DFT results

[HSE06] orthorhombic Zn2GeAs4 [Pnma]: theoretical direct band gap = 1.33 eV
[HSE06] Ba4Nb2O9 [P63/m]: theoretical direct band gap = 5.16 eV, theoretical Eg (with SOC) = 5.15 eV